crystal; space group; case; method; remark; result
Pd2YSi; #62; (100) facet, thickness t = 3.6 Å; DFT-r2SCAN; -; "avg. NN distance rNN 2.492 Å; distance between the top and bottom atomic planes of the slab 2.100 Å; smallest interatomic separation 2.369 Å"
CuLa2CsSe4; #63; P(Se) (next to 1 Cu), 1 out of 16; BEEF-vdW; doubtful: it includes the strain energy of another functional's geometry; substitutional energy 2.25 eV